compound	space group	system	functional	remark	surface formation energy [J/m²]
Pd2Au3CuSn6(110) surface	C2/m	8.2 Å thick	vdW-DF-C09	doubtful: it includes the strain energy of another functional's geometry	1.16
ZrNb2VN4(100) surface	Imm2	4.5 Å thick	r²SCAN	-	2.61
RhAsP	P21	(001) surface, 13.7 Å film	HSE06	doubtful: it includes the strain energy of another functional's geometry	1.26
Ru5Ir4(100) surface	I4/mmm	16.1 Å thick	LDA	doubtful: it includes the strain energy of another functional's geometry	3.91
PdCu2(001) surface	I4/mmm	4.5 Å thick	r²SCAN	-	1.82
Ru6Pt(100) surface	C2/m	8.8 Å thick	PET-OMAD-S (machine-learned potential)	-	2.80
Nb2WTiO8	Cmmm	(010) surface, 6.9 Å film	PBEsol	-	1.01
VNiGa(110) surface	I4mm	3.8 Å thick	LDA	doubtful: it includes the strain energy of another functional's geometry	2.29
YScPd2(110) surface	P4/mmm	9.5 Å thick	PBEsol	-	1.17
Ca2RuSi2(010) surface	C2/m	8.5 Å thick	r²SCAN	-	1.30
V4ZnGeC2	P-6m2	(11-20) surface, 5.9 Å film	HSE06	doubtful: it includes the strain energy of another functional's geometry	2.61
Pb4SnSSe4	C2/m	(010) surface, 6.4 Å film	HISS	doubtful: it includes the strain energy of another functional's geometry	0.55